Computed values

Compound & Symmetry & Method & Mean Bader basin volume (Yb) [Å³] & Mean Bader basin volume (Ni) [Å³] & Mean Bader basin volume (H) [Å³] \\
\hline
Ni$_2$YbH$_6$ & P6/mmm & DFT-r2SCAN & 14.9 & 11.6 & 5.0 \\